We ran PBEsol on Ag2SiS3 in P21/c (+3% biaxial strain in the (001) plane) and found that its mean electron mass is 0.22 electron masses.
We ran r²SCAN+D3(BJ) on C24H22N2O4 in P-1 (at 1.5 GPa) (remark: doubtful: two programs disagree under rVV10) and found that its mean electron mass is 1.47 electron masses.
We ran optB88-vdW on thiourea in P21212 and found that its mean electron mass is 1.27 electron masses.
When In2Ga2SSe3 in Pm (-3.6% biaxial strain in the (001) plane, other dimensions held) is calculated with EV93 (remark: doubtful), the mean electron mass is 0.29 electron masses.
We ran HSE06 on Ba3ZnP2O in P4/mmm (at 3 GPa) and found that its mean electron mass is 0.43 electron masses.
We ran vdW-DF3-opt2 on Sc2VPO8 in I-4m2 (at 1.5 GPa) and found that its mean electron mass is 1.53 electron masses.
When Ti3Si4C7 in R3m (+2.4% biaxial strain in the (0001) plane) is calculated with WC (remark: doubtful), the mean electron mass is 0.83 electron masses.
When CsCdBiBr6 in P-31c is calculated with r2SCAN (remark: doubtful), the mean electron mass is 1.16 electron masses.
When C5FeO5 in C2/c (at 2 GPa) is calculated with LDA, the mean electron mass is 4.22 electron masses.
When CIN in R3m is calculated with LDA (remark: doubtful), the mean electron mass is 0.64 electron masses.
We ran PBEsol on Cs2ScAlC4O12 in P-1 and found that its mean electron mass is 1.71 electron masses.
We ran PBEsol on LaInHgS3 in Cmcm (+0.5% uniaxial strain along [100]) and found that its mean electron mass is 0.48 electron masses.
When NaCdI3 in R-3 is calculated with r2SCAN, the mean electron mass is 0.32 electron masses.
We ran r2SCAN on CuCdHgGaTe4 in I-4 and found that its mean electron mass is 0.04 electron masses.
We ran mBEEF on Li2PbGeSe4 in I-42m (remark: doubtful: it relaxed to a cell whose proportions differ from the given one's by over 8%) and found that its mean electron mass is 0.46 electron masses.
When tetragonal scheelite bismuth vanadate (+1.6% biaxial strain in the (001) plane) is calculated with PBEsol, the mean electron mass is 1.10 electron masses.
We ran PBEsol on oxide argyrodite Li6PO5Br and found that its mean electron mass is 0.54 electron masses.
We ran r²SCAN+D3(BJ) on C4H6N4O3S2 in P-1 (at 2 GPa) and found that its mean electron mass is 2.63 electron masses.
We ran vdW-DF-C09 on LuGaO3 in Pm-3m and found that its mean electron mass is 0.47 electron masses.
When α-tin selenide is calculated with vdW-DF2, the mean electron mass is 0.22 electron masses.
When Ba2Hg4Si3GeO14 in Pm is calculated with r2SCAN, the mean electron mass is 0.42 electron masses.
We ran PBEsol on ZnSiPSb in Cc and found that its mean electron mass is 0.37 electron masses.
We ran r2SCAN on SrGaSiH in P3m1 (+1.2% biaxial strain in the (10-10) plane) and found that its mean electron mass is 0.27 electron masses.
When C5H4N2O3S2 in P-1 (-2.4% biaxial strain in the (001) plane) is calculated with HSE06+D3(BJ), the mean electron mass is 2.24 electron masses.